Calculated properties

Within revPBE, Sr$_{4}$Hf$_{2}$ZrNbO$_{12}$ in I4/mmm (remark: doubtful: it includes the strain energy of another functional's geometry) is found to have an E$_{mix}$ (ref. Sr$_{2}$HfNbO$_{6}$ and Sr$_{2}$HfZrO$_{6}$, both P4/mmm) of 11.33 meV atom⁻¹.